DFT-r2SCAN gives CaRh6Ge4 in P-6m2, no. 187 a rigidity modulus of 77.5 GPa, an elastic modulus of 204 GPa, a Poisson's ratio of 0.32, a D_calc of 9.29 g/cm^3, a hydrostatic bulk modulus of 184 GPa and a universal anisotropy index (5G_V/G_R + K_V/K_R − 6) of 0.17.
DFT-r2SCAN gives Ag2ZnSiO4 in Pc a rigidity modulus of 18.4 GPa, an elastic modulus of 52.4 GPa, a Poisson's ratio of 0.42, a D_calc of 5.97 g/cm^3, a hydrostatic bulk modulus of 110 GPa and a universal anisotropy index (5G_V/G_R + K_V/K_R − 6) of 0.44.
r2SCAN+U gives Mn(SO2)2(AsF6)2 in Fdd2, no. 43 a rigidity modulus of 6.2 GPa, an elastic modulus of 15.7 GPa, a Poisson's ratio of 0.28, a D_calc of 3.02 g/cm^3, a hydrostatic bulk modulus of 9.7 GPa and a universal anisotropy index (5G_V/G_R + K_V/K_R − 6) of 1.7.
DFT-r2SCAN gives Zn4MnS5 in P3m1, no. 156 a rigidity modulus of 30.5 GPa, an elastic modulus of 80.6 GPa, a Poisson's ratio of 0.32, a D_calc of 3.97 g/cm^3, a hydrostatic bulk modulus of 74.0 GPa and a universal anisotropy index (5G_V/G_R + K_V/K_R − 6) of 0.24.
DFT-r2SCAN predicts that ScPt5Sb in P4/mmm has a rigidity modulus of 74.4 GPa, an elastic modulus of 198 GPa, a Poisson's ratio of 0.33, a D_calc of 15.7 g/cm^3, a hydrostatic bulk modulus of 193 GPa and a universal anisotropy index (5G_V/G_R + K_V/K_R − 6) of 0.30.
DFT-r2SCAN gives Ba2AgAu6Si in R-3m, no. 166 a rigidity modulus of 18.5 GPa, an elastic modulus of 51.0 GPa, a Poisson's ratio of 0.38, a D_calc of 10.8 g/cm^3, a hydrostatic bulk modulus of 70.9 GPa and a universal anisotropy index (5G_V/G_R + K_V/K_R − 6) of 1.1.
r2SCAN+rVV10 gives Pt2IrSe6 in C2/m, no. 12 a rigidity modulus of 15.2 GPa, an elastic modulus of 41.7 GPa, a Poisson's ratio of 0.37, a D_calc of 8.94 g/cm^3, a hydrostatic bulk modulus of 47.6 GPa and a universal anisotropy index (5G_V/G_R + K_V/K_R − 6) of 22.
DFT-r2SCAN gives CaMg10Ag2 in Fmmm a rigidity modulus of 21.3 GPa, an elastic modulus of 54.9 GPa, a Poisson's ratio of 0.29, a D_calc of 2.82 g/cm^3, a hydrostatic bulk modulus of 43.2 GPa and a universal anisotropy index (5G_V/G_R + K_V/K_R − 6) of 0.68.
DFT-r2SCAN gives ScMgSn2 in I4/mmm, no. 139 a rigidity modulus of 27.9 GPa, an elastic modulus of 73.1 GPa, a Poisson's ratio of 0.31, a D_calc of 5.63 g/cm^3, a hydrostatic bulk modulus of 62.9 GPa and a universal anisotropy index (5G_V/G_R + K_V/K_R − 6) of 0.86.
DFT-r2SCAN predicts that Pd3CrS4 in P-43m has a rigidity modulus of 9.7 GPa, an elastic modulus of 27.4 GPa, a Poisson's ratio of 0.41, a D_calc of 4.73 g/cm^3, a hydrostatic bulk modulus of 53.5 GPa and a universal anisotropy index (5G_V/G_R + K_V/K_R − 6) of 6.9.
r2SCAN+U gives RbMnGaF6 in P312 a rigidity modulus of 14.1 GPa, an elastic modulus of 37.4 GPa, a Poisson's ratio of 0.33, a D_calc of 3.53 g/cm^3, a hydrostatic bulk modulus of 32.4 GPa and a universal anisotropy index (5G_V/G_R + K_V/K_R − 6) of 1.2.
DFT-r2SCAN gives HfRh6Al5 in Cmmm, no. 65 a rigidity modulus of 78.2 GPa, an elastic modulus of 209 GPa, a Poisson's ratio of 0.33, a D_calc of 9.23 g/cm^3, a hydrostatic bulk modulus of 208 GPa and a universal anisotropy index (5G_V/G_R + K_V/K_R − 6) of 2.1.
DFT-r2SCAN gives ordered Hf0.5Zr0.5Zn in P4/mmm, no. 123 a rigidity modulus of 54.8 GPa, an elastic modulus of 143 GPa, a Poisson's ratio of 0.30, a D_calc of 9.24 g/cm^3, a hydrostatic bulk modulus of 120 GPa and a universal anisotropy index (5G_V/G_R + K_V/K_R − 6) of 1.6.
DFT-r2SCAN predicts that CaMgPdGa2 in Imm2 has a rigidity modulus of 20.4 GPa, an elastic modulus of 55.6 GPa, a Poisson's ratio of 0.36, a D_calc of 5.10 g/cm^3, a hydrostatic bulk modulus of 65.4 GPa and a universal anisotropy index (5G_V/G_R + K_V/K_R − 6) of 0.74.
DFT-r2SCAN predicts that CrP2O8 in C2/c, no. 15 has a rigidity modulus of 37.4 GPa, an elastic modulus of 84.3 GPa, a Poisson's ratio of 0.13, a D_calc of 2.85 g/cm^3, a hydrostatic bulk modulus of 30.7 GPa and a universal anisotropy index (5G_V/G_R + K_V/K_R − 6) of 2.7.
DFT-r2SCAN gives Y2Al3Ge2 in C2/m a rigidity modulus of 61.4 GPa, an elastic modulus of 148 GPa, a Poisson's ratio of 0.21, a D_calc of 4.85 g/cm^3, a hydrostatic bulk modulus of 84.7 GPa and a universal anisotropy index (5G_V/G_R + K_V/K_R − 6) of 0.21.